Computed values

When the reaction MoOF3* + H2 → MoHF3(OH)* on TiN(111) with a full layer of O in the places of the next N, and H on one O in three, carrying the product of O-H* + MoOF4 → O-MoOF3* + HF (0.93 nm² cell) is calculated with optB88-vdW//r2SCAN+rVV10 (remark: not checked against measurements), the barrier height measured from the adsorbed state is 1.77 eV, the apparent barrier (transition state vs. separated reactants) is 1.64 eV and the ΔE, separated reactants → adsorbed products, annealed surface is 0.84 eV. When the reaction O-[C3H9Si]* + Hf(NMe2)4 → O-Hf(NMe2)3* + [C3H9Si]NMe2 (Hf(NMe2)4 = tetrakis(dimethylamido)hafnium) at a full inhibitor layer of (dimethylamino)trimethylsilane (bound by SiMe3(NMe2) → SiC3H9* + C2H6N*; 1.1 per nm²) on Ru(0001) surface covered by a quarter monolayer of oxygen on hcp sites in a (2×2) pattern (1.76 nm² cell, gas at 10 Pa) is calculated with transition-state theory on rev-vdW-DF2//r2SCAN+rVV10 (remark: not checked against measurements; a higher saddle may lie on the way; an unconfirmed saddle; the separated products may be too high; with estimated vibrations), the log10 of net reaction events per site per second at 150 °C, disregarding competing reactions is -6.3, the log10 of net reaction events per site per second at 250 °C, disregarding competing reactions is -6.2 and the log10 of net reaction events per site per second at 350 °C, disregarding competing reactions is -6.1.